Simulation summary

| Compound | Space group | System | Functional | Remark | Result |
|---|---|---|---|---|---|
| gaseous CoFCl(tmeda) | - | name: chlorofluoro(tetramethylethylenediamine)cobalt | ωB97M-V without VV10//ωB97X-D3(BJ) | not checked against measurements | rotationally averaged electronic polarisability in the static limit 19.1 Å³ |
| tantalum phosphide | I4₁md, no. 109 | self-supporting film (orientation (001), thickness 1.14 nm), asymmetric slab of 8 atomic layers, ordered Cl adlayer (9 atoms/nm²) on the Ta-terminated top surface | r2SCAN | - | geometry-optimised interlayer separation (layers 1 and 2 from the top) 0.954 Å; geometry-optimised interlayer separation (layers 2 and 3 from the top) 1.882 Å; geometry-optimised interlayer separation (layers 3 and 4 from the top) 0.971 Å |
| 4H-silicon carbide | - | germanium–magnesium defect pair (Ge_Si–Mg_Si), hk configuration on Si sites, total magnetic moment 2 μ_B for q = 0 and 1 μ_B for q = -1 | HSE06 | the pair isn't bound at some charges; such values missed their lab check | PL FWHM (0 K, electron capture, initial charge 0) 0.34 eV |
| α-quartz SiO₂(101̄0) with 7.6 vicinal silanols per nm² | - | band of the antisymmetric Si-O stretch of O bonded to two Si (one mode per cell) at the reacting site after the step O-H* + SiMe3(NMe2) → O-SiMe3* + HNMe2, supercell cross-section 1.3 nm² | HSE06-D3(BJ) | such values missed their lab check in r2SCAN+rVV10; the product may have lower forms | band position (harmonic approximation) 1031 1/cm |
| clean (111) surface of platinum | - | band of the antisymmetric Mo-Cl stretch of Cl bonded to Mo (one mode per cell) at the reacting site after the step MoO2Cl2 → MoOCl2* + O*, supercell cross-section 1.1 nm² | r²SCAN+rVV10 | such values missed their lab check in r2SCAN+rVV10; the product may have lower forms | band position (harmonic approximation) 380 1/cm |
| amorphous In-Ga oxide (In:Ga = 1:2) | - | Ga atom (bonded to 4 O; to 5 O without the defect; 2.22 Å from the defect) at an O vacancy holding one H (charge +1; as H on metal; the missing O was bonded to 1 In and 3 Ga; nearest metals Ga at 1.9 Å, Ga at 1.9 Å, Ga at 2.2 Å, In at 2.3 Å and Ga at 3.4 Å) | LAK on r²SCAN geometries | such values missed their lab check; a learned potential made the glass; the sign means little, as η is near 1 | ⁷¹Ga quadrupolar coupling constant C_Q -20.0 MHz |
| IrCp(CO)2/O₂ thermal ALD process for Ir on Ir(100) | - | doses: 10 Pa for 2 s then 100 Pa for 10 s, with 5 s purges | a mean-field microkinetic model on optB88-vdW//rev-vdW-DF2 (worse than guessing on published processes) | this model missed its lab check; the precursor already loosens a ligand as it lands; the model has no sink for the precursor's carbon, so any that stays limits growth; self-limited growth; the outcome rests on a by-product's vapour pressure, which is very unsure | net growth per cycle of iridium at a deposition temperature of 400 °C 2.8 atoms/nm² |
| hydroxylated alpha-Al₂O₃ (0001) carrying 15.3 × 10¹⁴ bridging OH/cm² | - | band of the twist of CH2 bonded to two C (one mode per cell) at the reacting site after the step O-H* + Si(nPr)Cl3 → O-Si(nPr)Cl2* + HCl, supercell cross-section 1.4 nm² | PBEsol | not checked against measurements; the product may have lower forms; rough, from few k-points | infrared intensity per cell, sum of the two in-plane polarizations 1.8 km/mol |
| beta-Ga2O3 | C2/m | Ca on Ga's site next to N on O's site, charge +3, spin 1/2, on the O site with 3 Ga at a mean 1.91 Å and the Ga site with 6 O at a mean 2.00 Å, about C1 symmetry, nucleus: Ga with 4 O at 1.77 to 2.02 Å, 2.6 Å from the atom with the most spin | DD-PBE0 on HSE06 geometries | - | CQ(⁶⁹Ga) 58.3 MHz; Voronoi spin population of the atom 0.012 electrons |
| Ta | Im-3m | Ga on Ta's site at the 1/2⟨111⟩ edge dislocation, Burgers vector 1/2⟨111⟩, line along ⟨112⟩, glide plane (110), one defect per 8.0 Å of line | RPBE on PBEsol geometries | the same calculation in r2SCAN missed its lab check | binding energy to the dislocation (positive = attractive) 0.58 eV |
| otherwise clean Si(001)-2×1 | - | band of the bend of SiH bonded to Ge and two Si (2 modes per cell) at the reacting site after the step SiH2* → SiH* + H* (bridging neighbouring atoms of two dimers in one row (Ge and Ge)), 2.4 nm² cell | PBEsol | not checked against measurements; the product may have lower forms | IR band intensity per simulation cell (electric field along the surface normal) 0.0 km/mol |
| the reaction RhH(PF3)4* → Rh(PF3)4* + H* on Rh(111) precovered with 5.7 NH per nm² | - | 1.57 nm² cell | rev-vdW-DF2 | - | length of the breaking Rh-H bond in the transition state 2.32 Å; imaginary frequency of the transition state (magnitude, rigid slab) 494 1/cm; q_ads(TS), net Bader charge -0.84 e; zero-point vibrational energy correction to the forward reaction barrier -0.04 eV |
| wurtzite GaN | P63mc | K on Ga's site, charge -1, spin 1/2, about Cs symmetry, nucleus: Ga with 4 N at 1.94 to 1.95 Å, 3.27 Å from the atom with the most spin | r²SCAN on HSE06 geometries | - | CQ(⁶⁹Ga) 3.54 MHz; Voronoi spin population of the atom -0.002 electrons |
| Ruddlesden-Popper Sr₅Ti₄O₁₃ supercell (2 f.u.) in which Ba replaces 1 of the Sr atoms | - | stress-free, space group P1, the ideal Ruddlesden-Popper cell's axes a ≤ b, single domain at 0 K and fixed strain | PBEsol | the same calculation in r2SCAN+rVV10 missed its lab check; functionals disagree on whether it's polar; seems to include a switch that may be irreversible; the cell is polar, so this may be a frozen ferroelectric's response | ΔD/(ε0 ΔE) along a between E = ±1 MV/cm 201; P(1 MV/cm) − P(0) along a in the stiffer sense 12.46 μC/cm2; Wst (1 MV/cm, E ∥ a, stiffer sense) 4.55 J/cm³; electric-field-induced polarisation at 1 MV/cm along the softer of the ±a directions 23.02 μC/cm2; energy stored per unit volume at 1 MV/cm along a, in the more easily polarised sense 4.51 J/cm³ |
| (0001)-oriented LaF₃ surface | - | ligand transfer F* + BCl3 → Cl* + BFCl2, which hands Cl to a top La atom (originally bonded to 9 F; already with 2 Cl in place of as many F), 1.33 nm^2 surface supercell | RPBE//r²SCAN+rVV10 | r2SCAN+rVV10 missed its lab check on barriers; a more strongly bound state lies off this path; other bonds change too; the saddle may be that of another motion | overall energy barrier, desorption included (largest energy rise from any state to any later state) 0.17 eV |
| bare AlN(10-10) | - | ordered monolayer of the sulfonic acid C6H6O3S (R-SO3H → RSO3* + H*, R = phenyl, H* on a surface anion), 3.24 molecules per nm², 1 per cell | rev-vdW-DF2 | - | ⟨N_bonds⟩ (molecule–surface) 2 per molecule; average O(molecule)–Al(surface) bond distance 1.88 Å |
| zinc blende AlN with Ca on 16.7% of the cation sites and Sn on 16.7% of the cation sites | - | stress-free, one quasi-random Al32Ca8Sn8N48 cell | HSE06 on r²SCAN+rVV10 geometries | this method missed its lab check | calculated bandgap (counting any defect levels) 2.35 eV |
| amorphous indium-zinc oxide (1:3 In:Zn) | - | In atom (bonded to 5 O at 2.06 to 2.25 Å), quenched sample no. 7, free of defects | r²SCAN with semicore states | such values missed their lab check, which had only other elements; a learned potential made the glass; the sign means little, as η is near 1 | C_Q(¹¹⁵In) -121 MHz |
| (111) face of bare palladium | - | ordered monolayer of the amine C6H7N (R-NH2 → RNH2*, R = phenyl), molecules packed at 3.81 per nm², 2 to a cell | r²SCAN+rVV10 on rev-vdW-DF2 geometries | this kind of calculation missed its lab check; r2SCAN+rVV10's magnetism here may be an artefact; such changes were mostly too negative | change in work function after coating (Δφ) -2.15 eV |
| Al substituting for Si at the (111) twin boundary in MnP-type NiSi | - | one solute atom per 1.14 nm² | RPBE | not checked against measurements; the cut leaves faces that lie above the crystal's plain ones | effect of solute on work of separation, per solute atom, Rice-Wang (positive = cohesion-enhancing, negative = embrittling), without solute rearrangement to other surface sites -0.04 eV |
| m-hafnium oxide | - | scandium–vacancy defect pair (Sc_Hf–v_O), most favourable atomic arrangement for each defect charge | DD-r²SCAN | not checked against measurements | relaxation volume in charge state -1 with the Fermi level at the valence band maximum 0.0 Å³; defect relaxation volume in charge state -1 at EF = E_CBM -1.3 Å³; sensitivity of the defect formation energy to biaxial tensile strain in the (001) plane, charge state -1, electron chemical potential at the VBM -31 meV/%; dE^f/dε under [100] uniaxial tension, charge state -1, EF = EV -47 meV/% |
| ferroelectric LiTaO3 | R3c | interstitial Cu | r²SCAN with HSE06 band edges | a lower state may be missing; a further charge may be stable; the guest may have taken a host atom's site | maximum stable charge state 3 e |
| amorphous indium gallium zinc oxide with an atomic ratio of In:Ga:Zn = 1:3:2 | - | O atom (bonded to 2 Ga and 2 Zn; 3.56 Å from the defect) at interstitial H (charge -1; as a hydroxyl; nearest metals Zn at 2.7 Å, Ga at 2.7 Å, Ga at 2.9 Å, In at 2.9 Å and Ga at 3.2 Å) | r2SCAN | not checked against measurements; a learned potential made the glass; metals trap two of the electrons, and in HSE06 such forms are almost never as stable as charge +1; without the cell's charged background, about 0.2 eV higher per unit of positive charge; with the core hole its sign may differ | initial-state O 1s core-level binding energy shift relative to the O average in the defect-free film 0.99 eV; O 1s BE shift (initial state only, same atom, defective minus pristine) 0.06 eV |
| β-Si3N4(0001) with 6.0 OH and 6.0 NH per nm² | - | band of the antisymmetric Si-N stretch of NH bonded to two Si (mixed with the Si-O stretch of OH bonded to Si; one mode per cell) at the reacting site before the step O-H* + HfCl4 → O-HfCl3* + HCl, 1.5 nm² cell | rev-vdW-DF2 | such values missed their lab check in r2SCAN+rVV10 | band position (harmonic approximation) 917 1/cm |
| reaction of MoOCl₂I₂ with HI to form MoOClI₃ and HCl in the gas phase | - | - | ωB97M-V//ωB97X-D3(BJ) | this method missed its lab check on transition metals' reaction enthalpies | enthalpy of reaction at 298 K -3.1 kJ/mol; Gibbs free energy of reaction at 100 °C and 1 bar 2.0 kJ/mol; Gibbs free energy of reaction at 200 °C and 1 bar 3.3 kJ/mol; Gibbs free energy of reaction at 300 °C and 1 bar 4.6 kJ/mol; Gibbs free energy of reaction at 400 °C and 1 bar 5.9 kJ/mol |
| aqueous [CoBr2(H2O)4] | - | octahedral, quartet | B3LYP-D4/C-PCM with 12 explicit outer waters | - | Co–Br bond length (avg.) 2.720 Å; mean cobalt–oxygen distance for inner-sphere water ligands 2.123 Å; number of H-bonds donated to outer-shell waters 8; count of accepted hydrogen bonds from outer-sphere water 8 |
| (111) face of bare silver | - | ordered monolayer of the phosphonic acid C6H2F5O3P (R-PO(OH)2 → RPO3H* + ½ H2, R = pentafluorophenyl), molecules packed at 3.97 per nm², 2 to a cell | optB88-vdW on rev-vdW-DF2 geometries | not checked against measurements | SAM formation energy per molecule vs the unfunctionalized surface and gas-phase precursor (negative if exothermic) -1.84 eV |
| amorphous InGaZnO₄ surface model (OH coverage = 6.9 nm⁻²) | - | band of the O-H stretch of weakly hydrogen-bonded OH bonded to Ga and In (one mode per cell) at the reacting site before the step O-H* + O-SiH3* → (O)2SiH2* + H2 (earlier: SiH3(NiPr2) binds at O-H and loses NiPr2 as HNiPr2), supercell cross-section 1.2 nm² | PBEsol | not checked against measurements; one small patch, and a learned potential made the glass | IR band intensity per simulation cell (electric field along the surface normal) 61 km/mol |
| the first intermediate in the aqueous cleavage of the Si-Si bond of SiH(SiH3)2-SiH3 (a cluster model of silicon) by F⁻ | - | 2 further explicit waters, etchant at 1 mol/L, associative path; at this point: adduct | ωB97M-V/SMD//B3LYP-D4 | - | Si-Si WBO (bond to leaving group) 0.97; IAO-derived charge of the silicon center 0.36 e; IAO charge on the leaving Si 0.34 e; Wiberg bond index of the newly formed Si–F bond 0.27 |
| added Ni atom in a-In₂O₃ | - | midgap Fermi level | DD-PBE0 on r²SCAN geometries | not checked against measurements; a learned potential made the glass | ground-state charge state 3 e |
| amorphous indium gallium zinc oxide with an atomic ratio of In:Ga:Zn = 10:1:1 | - | In atom (bonded to 6 O; 2.63 Å from the defect) at interstitial H (charge -1; as a hydroxyl; nearest metals Zn at 2.5 Å, In at 2.6 Å, In at 2.8 Å, In at 2.9 Å and In at 3.3 Å) | HSE06 on r²SCAN geometries | such values missed their lab check, which had only other elements; a learned potential made the glass; it may ionize in a larger cell; metals trap two of the electrons, and in HSE06 such forms are almost never as stable as charge +1; the sign means little, as η is near 1 | C_Q(¹¹⁵In) -342 MHz |
| bilayer of GaSe-type GaInS2 (S-Ga-In-S from the bottom) on SnS2 in AbC CaaC stacking | - | stacking written from the bottom layer up, anion sites capitalized, lattice mismatch fully accommodated by strain | optB86b-vdW | not checked against measurements | energy relative to AbC AbbA stacking 81.04 meV per unit cell; interlayer distance between facing atomic planes 3.705 Å; electrostatic potential difference (vacuum above minus vacuum below) -352.2 mV |